First-principles data

| formula | symmetry | system | method | remark | electron work function [eV] | expt. |
|---|---|---|---|---|---|---|
| rhombohedral Bi (0001) | R3̄m | 11.6 Å film | r²SCAN+D4 | doubtful | 4.21 | Bi (rhombohedral, R-3m): work function 4.2 eV |